With r²SCAN+rVV10, we obtain for CuHg24Cd7Se32 (Cm) a net moment of 0.0 μB/atom.
Calculations on Ta₂Nb₂Pd (No. 139) with r²SCAN yield a net moment of 0.0 μB/atom.